DFT results

NiMgLiSb (F-43m, No. 216); HSE06; magnetic moment 0.00 μ_B/atom
Zn2Hg2TeSe3 (C2, No. 5); QSGW; calculated Eg 1.30 eV